Simulation summary

aqueous-phase [Cd(C6H5O2)(H2O)4]+, distorted octahedral, singlet, ligand bound by 1 phenolic O and 1 phenolic OH, protonated at coordinated phenolic O; ligand, in any protonation state: catecholate
functional: ωB97M-V/SMD//B3LYP-D4 with no outer waters
WBO for the Cd–phenolic O bond of the ligand: 0.19
Wiberg bond order from Cd to the ligand's phenolic OH: 0.07
minimum Cd–water Wiberg bond order: 0.09
highest Wiberg bond index (WBI) between Cd and a coordinated water molecule: 0.11